r2SCAN run on amorphous Ga₂O₃, O atom (bonded to 3 Ga; 3.50 Å from the defect) at interstitial H (charge -1; as a hydroxyl; nearest metals Ga at 2.4 Å, Ga at 2.6 Å, Ga at 2.7 Å, Ga at 2.8 Å and Ga at 2.9 Å) (remark: not checked against measurements; a learned potential made the glass; metals trap two of the electrons, and in HSE06 such forms are almost never as stable as charge +1; includes a lasting rearrangement of the glass; without the cell's charged background, about 0.2 eV higher per unit of positive charge; with the core hole its sign may differ) finished: initial-state O 1s binding-energy shift (relative to its element's mean in the defect-free film) = 0.07 eV, initial-state O 1s binding-energy shift (relative to the same atom without the defect) = -0.15 eV
r2SCAN run on amorphous InGaZnO4 of low density (5.24 g/cm³), O atom (bonded to 1 In, 1 Ga and 1 Zn; 3.72 Å from the defect) at interstitial H (charge -1; as H on metal; nearest metals Zn at 1.7 Å, Zn at 1.8 Å, Ga at 3.3 Å, In at 3.5 Å and In at 3.6 Å) (remark: not checked against measurements; a learned potential made the glass; usually not the lowest form at this charge; includes a lasting rearrangement of the glass; without the cell's charged background, about 0.2 eV higher per unit of positive charge; with the core hole its sign may differ) finished: initial-state O 1s binding-energy shift (relative to its element's mean in the defect-free film) = -0.10 eV, initial-state O 1s binding-energy shift (relative to the same atom without the defect) = -0.01 eV
r2SCAN run on amorphous indium-gallium oxide (3:1 In:Ga), O atom (bonded to 2 In and 1 Ga; 2.61 Å from the defect) at interstitial H (charge -1; as H on metal; nearest metals In at 1.8 Å, In at 1.9 Å, Ga at 3.1 Å, In at 3.2 Å and In at 3.4 Å) (remark: not checked against measurements; a learned potential made the glass; usually not the lowest form at this charge; includes a lasting rearrangement of the glass; without the cell's charged background, about 0.2 eV higher per unit of positive charge; with the core hole its sign may differ) finished: initial-state O 1s binding-energy shift (relative to its element's mean in the defect-free film) = -0.20 eV, initial-state O 1s binding-energy shift (relative to the same atom without the defect) = -0.06 eV
r2SCAN run on a-InGaZnO (In:Ga:Zn = 1:1:2), O atom (bonded to 1 In, 2 Ga and 1 Zn; 3.14 Å from the defect) at an O vacancy holding one H (charge -1; as H on metal; the missing O was bonded to 1 In and 2 Zn; nearest metals Zn at 1.6 Å, Zn at 1.9 Å, In at 2.0 Å, Zn at 3.0 Å and Zn at 3.1 Å) (remark: not checked against measurements; a learned potential made the glass; it may ionize in a larger cell; metals trap two of the electrons, and in HSE06 such forms are almost never as stable as charge +1; without the cell's charged background, about 0.2 eV higher per unit of positive charge; with the core hole its sign may differ) finished: initial-state O 1s binding-energy shift (relative to its element's mean in the defect-free film) = 0.26 eV, initial-state O 1s binding-energy shift (relative to the same atom without the defect) = -0.08 eV
r2SCAN run on amorphous indium-gallium oxide (1:2 In:Ga), O atom (bonded to 3 Ga; 3.79 Å from the defect) at an O vacancy (charge +2; the missing O was bonded to 4 Ga; nearest metals Ga at 2.1 Å, Ga at 2.1 Å, Ga at 2.1 Å, Ga at 2.2 Å and Ga at 3.3 Å) (remark: not checked against measurements; a learned potential made the glass; without the cell's charged background, about 0.2 eV higher per unit of positive charge; with the core hole its sign may differ) finished: initial-state O 1s binding-energy shift (relative to its element's mean in the defect-free film) = 0.69 eV, initial-state O 1s binding-energy shift (relative to the same atom without the defect) = 0.20 eV
PBEsol on HSE06 geometries run on amorphous SiO₂/amorphous InGaZnO₄ heterostructure, model's only O atom bonded to two Si and one Zn in the amorphous SiO2 in a stack (remark: atoms' shifts narrowly missed their lab check; one small model of the interface; includes this model's interface dipole) finished: initial-state O 1s binding-energy shift (relative to the mean line inside the amorphous InGaZnO4) = 0.08 eV
r2SCAN run on amorphous indium-zinc oxide (1:2 In:Zn), O atom (bonded to 1 In and 2 Zn; 3.82 Å from the defect) at interstitial H (charge +1; as a hydroxyl; nearest metals Zn at 2.4 Å, Zn at 2.6 Å, Zn at 2.6 Å, Zn at 2.6 Å and Zn at 2.7 Å) (remark: not checked against measurements; a learned potential made the glass; the structure isn't a minimum in HSE06; without the cell's charged background, about 0.2 eV higher per unit of positive charge; with the core hole its sign may differ) finished: initial-state O 1s binding-energy shift (relative to its element's mean in the defect-free film) = -0.07 eV, initial-state O 1s binding-energy shift (relative to the same atom without the defect) = -0.13 eV
r2SCAN run on amorphous In-Ga-Zn oxide (In:Ga:Zn = 3:1:1), O atom (bonded to 4 In; 3.61 Å from the defect) at an O vacancy holding two H (charge +2; as one H on metal and a hydroxyl; the missing O was bonded to 2 In and 2 Zn; nearest metals In at 2.0 Å, Zn at 2.2 Å, In at 2.4 Å, Zn at 2.7 Å and Zn at 3.1 Å) (remark: not checked against measurements; a learned potential made the glass; without the cell's charged background, about 0.2 eV higher per unit of positive charge; with the core hole its sign may differ) finished: initial-state O 1s binding-energy shift (relative to its element's mean in the defect-free film) = 0.42 eV, initial-state O 1s binding-energy shift (relative to the same atom without the defect) = 0.15 eV
r2SCAN run on a-InGaZnO (In:Ga:Zn = 4:2:3), O atom (bonded to 2 In, 1 Ga and 1 Zn; 2.33 Å from the defect) at an O vacancy (charge +2; the missing O was bonded to 2 In, 1 Ga and 1 Zn; nearest metals Zn at 2.0 Å, In at 2.2 Å, Ga at 2.3 Å, In at 2.6 Å and Zn at 3.1 Å) (remark: not checked against measurements; a learned potential made the glass; without the cell's charged background, about 0.2 eV higher per unit of positive charge; with the core hole its sign may differ) finished: initial-state O 1s binding-energy shift (relative to its element's mean in the defect-free film) = 0.53 eV, initial-state O 1s binding-energy shift (relative to the same atom without the defect) = 0.27 eV
r2SCAN run on amorphous In₂O₃, O atom (bonded to 4 In; 2.61 Å from the defect) at interstitial H (charge -1; as H on metal; nearest metals In at 1.8 Å, In at 2.0 Å, In at 2.2 Å, In at 3.0 Å and In at 3.4 Å) (remark: not checked against measurements; a learned potential made the glass; usually not the lowest form at this charge; includes a lasting rearrangement of the glass; without the cell's charged background, about 0.2 eV higher per unit of positive charge; with the core hole its sign may differ) finished: initial-state O 1s binding-energy shift (relative to its element's mean in the defect-free film) = -0.34 eV, initial-state O 1s binding-energy shift (relative to the same atom without the defect) = -0.17 eV
r2SCAN run on amorphous In-Ga-Zn oxide (In:Ga:Zn = 1:3:6), O atom (bonded to 1 In and 3 Zn; 3.73 Å from the defect) at an O vacancy holding one H (charge +1; as H on metal; the missing O was bonded to 1 In, 1 Ga and 2 Zn; nearest metals Ga at 1.9 Å, Zn at 2.0 Å, Zn at 2.4 Å, In at 2.8 Å and Zn at 3.6 Å) (remark: not checked against measurements; a learned potential made the glass; without the cell's charged background, about 0.2 eV higher per unit of positive charge; with the core hole its sign may differ) finished: initial-state O 1s binding-energy shift (relative to its element's mean in the defect-free film) = -0.25 eV, initial-state O 1s binding-energy shift (relative to the same atom without the defect) = 0.06 eV
r2SCAN run on amorphous indium-zinc oxide (1:3 In:Zn), O atom (bonded to 2 In and 2 Zn; 2.82 Å from the defect) at an O vacancy holding one H (charge +1; as H on metal; the missing O was bonded to 1 In and 3 Zn; nearest metals Zn at 1.9 Å, Zn at 1.9 Å, Zn at 2.5 Å, In at 2.7 Å and In at 3.3 Å) (remark: not checked against measurements; a learned potential made the glass; the structure isn't a minimum in HSE06; without the cell's charged background, about 0.2 eV higher per unit of positive charge; with the core hole its sign may differ) finished: initial-state O 1s binding-energy shift (relative to its element's mean in the defect-free film) = 0.04 eV, initial-state O 1s binding-energy shift (relative to the same atom without the defect) = 0.01 eV
r2SCAN run on amorphous In-Ga oxide (In:Ga = 1:1), O atom (bonded to 1 In and 2 Ga; 2.51 Å from the defect) at an O vacancy (charge 0; the missing O was bonded to 2 In and 1 Ga; nearest metals In at 1.6 Å, In at 1.8 Å, Ga at 2.2 Å, Ga at 3.6 Å and Ga at 3.7 Å) (remark: not checked against measurements; a learned potential made the glass; with the core hole its sign may differ) finished: initial-state O 1s binding-energy shift (relative to its element's mean in the defect-free film) = 0.41 eV, initial-state O 1s binding-energy shift (relative to the same atom without the defect) = 0.51 eV
r2SCAN run on a-InGaZnO (In:Ga:Zn = 1:4:1), O atom (bonded to 2 In and 1 Ga; 3.32 Å from the defect) at interstitial H (charge -1; as a hydroxyl; nearest metals Ga at 2.4 Å, In at 2.4 Å, Ga at 2.6 Å, Ga at 2.7 Å and Ga at 3.3 Å) (remark: not checked against measurements; a learned potential made the glass; metals trap two of the electrons, and in HSE06 such forms are almost never as stable as charge +1; includes a lasting rearrangement of the glass; without the cell's charged background, about 0.2 eV higher per unit of positive charge; with the core hole its sign may differ) finished: initial-state O 1s binding-energy shift (relative to its element's mean in the defect-free film) = -0.44 eV, initial-state O 1s binding-energy shift (relative to the same atom without the defect) = 0.08 eV
r2SCAN run on amorphous In-Ga-Zn oxide (In:Ga:Zn = 3:1:2), O atom (bonded to 2 In and 1 Ga; 3.39 Å from the defect) at an O vacancy (charge +2; the missing O was bonded to 1 In and 3 Zn; nearest metals Zn at 2.2 Å, In at 2.3 Å, Zn at 2.5 Å, Zn at 2.5 Å and Zn at 3.4 Å) (remark: not checked against measurements; a learned potential made the glass; without the cell's charged background, about 0.2 eV higher per unit of positive charge; with the core hole its sign may differ) finished: initial-state O 1s binding-energy shift (relative to its element's mean in the defect-free film) = 0.27 eV, initial-state O 1s binding-energy shift (relative to the same atom without the defect) = 0.23 eV
r2SCAN run on amorphous indium-gallium oxide (2:1 In:Ga), O atom (bonded to 3 In and 1 Ga; 3.35 Å from the defect) at an O vacancy (charge +2; the missing O was bonded to 3 In and 1 Ga; nearest metals In at 2.1 Å, Ga at 2.1 Å, In at 2.4 Å, In at 2.7 Å and Ga at 3.1 Å) (remark: not checked against measurements; a learned potential made the glass; without the cell's charged background, about 0.2 eV higher per unit of positive charge; with the core hole its sign may differ) finished: initial-state O 1s binding-energy shift (relative to its element's mean in the defect-free film) = 0.74 eV, initial-state O 1s binding-energy shift (relative to the same atom without the defect) = 0.19 eV
r2SCAN run on a-InGaZnO (In:Ga:Zn = 10:1:1), O atom (bonded to 4 In; 2.88 Å from the defect) at an O vacancy holding one H (charge -1; as H on metal; the missing O was bonded to 4 In; nearest metals In at 2.2 Å, In at 2.2 Å, In at 2.2 Å, In at 2.3 Å and In at 3.6 Å) (remark: not checked against measurements; a learned potential made the glass; it may ionize in a larger cell; metals trap two of the electrons, and in HSE06 such forms are almost never as stable as charge +1; without the cell's charged background, about 0.2 eV higher per unit of positive charge; with the core hole its sign may differ) finished: initial-state O 1s binding-energy shift (relative to its element's mean in the defect-free film) = 0.23 eV, initial-state O 1s binding-energy shift (relative to the same atom without the defect) = 0.24 eV
r2SCAN run on a-InGaZnO (In:Ga:Zn = 1:1:4), O atom (bonded to 1 In and 3 Zn; 3.48 Å from the defect) at an O vacancy (charge 0; the missing O was bonded to 4 Zn; nearest metals Zn at 1.5 Å, Zn at 1.8 Å, Zn at 1.9 Å, Zn at 3.2 Å and Zn at 3.3 Å) (remark: not checked against measurements; a learned potential made the glass; with the core hole its sign may differ) finished: initial-state O 1s binding-energy shift (relative to its element's mean in the defect-free film) = -0.40 eV, initial-state O 1s binding-energy shift (relative to the same atom without the defect) = -0.18 eV
r2SCAN run on a-InGaZnO (In:Ga:Zn = 2:1:2), O atom (of a hydroxyl; neighbours Zn at 1.96 Å (which has 3 O), Ga at 1.96 Å (5 O), Zn at 2.24 Å (5 O); H at 1.004 Å; 1.0 Å from the defect) at interstitial H (charge -1; as a hydroxyl; nearest metals Ga at 2.4 Å, Zn at 2.4 Å, Zn at 2.6 Å, Zn at 2.7 Å and Zn at 2.9 Å) (remark: not checked against measurements; a learned potential made the glass; metals trap two of the electrons, and in HSE06 such forms are almost never as stable as charge +1; includes a lasting rearrangement of the glass; without the cell's charged background, about 0.2 eV higher per unit of positive charge; with the core hole its sign may differ) finished: initial-state O 1s binding-energy shift (relative to its element's mean in the defect-free film) = 0.12 eV, initial-state O 1s binding-energy shift (relative to the same atom without the defect) = 0.16 eV
r2SCAN run on amorphous In-Ga-Zn oxide (In:Ga:Zn = 1:2:1), O atom (bonded to 2 In, 1 Ga and 1 Zn; to 2 In and 1 Ga without the defect; 2.44 Å from the defect) at an O vacancy holding one H (charge -1; as H on metal; the missing O was bonded to 1 In and 2 Ga; nearest metals In at 1.6 Å, Ga at 1.7 Å, Ga at 2.0 Å, Zn at 3.4 Å and In at 3.8 Å) (remark: not checked against measurements; a learned potential made the glass; metals trap two of the electrons, and in HSE06 such forms are almost never as stable as charge +1; without the cell's charged background, about 0.2 eV higher per unit of positive charge; with the core hole its sign may differ) finished: initial-state O 1s binding-energy shift (relative to its element's mean in the defect-free film) = -0.38 eV, initial-state O 1s binding-energy shift (relative to the same atom without the defect) = 0.27 eV
r2SCAN run on amorphous In-Ga-Zn oxide (In:Ga:Zn = 1:3:2), O atom (bonded to 2 Ga and 1 Zn; 3.09 Å from the defect) at an O vacancy (charge +2; the missing O was bonded to 2 In and 1 Ga; nearest metals Ga at 2.0 Å, Ga at 2.4 Å, In at 2.4 Å, In at 3.0 Å and Ga at 3.0 Å) (remark: not checked against measurements; a learned potential made the glass; includes a lasting rearrangement of the glass; without the cell's charged background, about 0.2 eV higher per unit of positive charge; with the core hole its sign may differ) finished: initial-state O 1s binding-energy shift (relative to its element's mean in the defect-free film) = 0.54 eV, initial-state O 1s binding-energy shift (relative to the same atom without the defect) = 0.20 eV
r2SCAN run on a-InGaZnO (In:Ga:Zn = 5:1:6), O atom (bonded to 3 In and 1 Zn; 2.63 Å from the defect) at interstitial H (charge -1; as H on metal; nearest metals In at 1.8 Å, Zn at 2.2 Å, Zn at 2.5 Å, Zn at 3.2 Å and In at 3.3 Å) (remark: not checked against measurements; a learned potential made the glass; usually not the lowest form at this charge; without the cell's charged background, about 0.2 eV higher per unit of positive charge; with the core hole its sign may differ) finished: initial-state O 1s binding-energy shift (relative to its element's mean in the defect-free film) = -0.24 eV, initial-state O 1s binding-energy shift (relative to the same atom without the defect) = -0.05 eV
r2SCAN run on amorphous gallium-zinc oxide (5:1 Ga:Zn), O atom (bonded to 2 Ga and 1 Zn; 3.57 Å from the defect) at an O vacancy holding two H (charge 0; as two H on metals; the missing O was bonded to 2 Ga and 2 Zn; nearest metals Zn at 1.8 Å, Ga at 2.0 Å, Ga at 2.1 Å, Zn at 2.3 Å and Ga at 3.3 Å) (remark: not checked against measurements; a learned potential made the glass; with the core hole its sign may differ) finished: initial-state O 1s binding-energy shift (relative to its element's mean in the defect-free film) = -0.47 eV, initial-state O 1s binding-energy shift (relative to the same atom without the defect) = -0.14 eV